First-principles data

## amorphous InGaZnO4, 11 non-hydroxyl O atoms (those within 4 Å of the defect) at interstitial H (charge -1; as a hydroxyl; nearest metals Zn at 2.6 Å, Ga at 2.7 Å, In at 2.7 Å, Zn at 2.8 Å and Ga at 2.8 Å)
DFT-r2SCAN results
remark: not checked against measurements; a learned potential made the glass; metals trap two of the electrons, and in HSE06 such forms are almost never as stable as charge +1; without the cell's charged background, about 0.2 eV higher per unit of positive charge
site-averaged initial-state O 1s CLBE shift relative to the same sites without the defect: -0.10 eV